1. clean monoclinic ZrO2(-111) surface, surface Zr atom (bonded to 5 O, and to F of the adsorbate; 1.0 Å below the adsorbate-free surface's top heavy atom) beside reacted NF3 (split into NO (with O from the slab, with no bond to the surface) and 3 × F (on Zr)), at a coverage of 0.75/nm²: r2SCAN ΔSCF on r2SCAN+rVV10 geometries (remark: its lab check passed, but had no case like this; its calibration, in a metal, may not carry over; other products may be lower; less sure for a transition metal in a compound) core-level Zr 3d5/2 binding energy (from the vacuum level of the adsorbate-free surface, calibrated to one measured line) 187.12 eV